{"compound": "Mo6Cu7", "space_group": "No. 166", "system": "+3% (0001) biaxial strain, out-of-plane dimension fixed", "method": "PBEsol", "mean nearest-neighbor separation [Å]": 2.497, "minimum first-shell distance around Mo [Å]": 2.378, "longest center-to-vertex distance in the Mo coordination polyhedron [Å]": 3.084}
{"compound": "ordered In0.5Ga0.5S", "system": "sheet, under an in-plane biaxial strain of +1%", "method": "RPBE", "remark": "doubtful", "hole effective mass (harmonic mean over directions) [m0]": 2.691}
{"compound": "LaScTa2Se8", "space_group": "No. 8", "method": "PBE", "average first-shell bond length around the Se site [Å]": 2.645}
{"compound": "ordered Ta0.75Nb0.25N", "space_group": "No. 15", "method": "PBEsol", "cell volume per atom [Å³/atom]": 10}
{"compound": "MnAu", "space_group": "No. 221", "system": "under uniaxial strain of -0.5% in the [001] direction", "method": "PBE", "net magnetization [Bohr magnetons per atom]": 0.0}
{"compound": "Sr2TiSnO6", "space_group": "No. 123", "system": "at 2.5 GPa", "method": "rigid-ion Morse (force field)", "cell volume per atom [Å³/atom]": 13}
{"compound": "Si2GeO6", "space_group": "No. 5", "system": "under uniaxial strain of -1% in the [010] direction", "method": "PBE", "electron band mass [m0]": 0.55}
{"compound": "Ge3SiO8", "space_group": "P2", "system": "+1.5% shear strain between [001] and [010]", "method": "HSE06@PBE", "computed energy band gap [eV]": 3.9}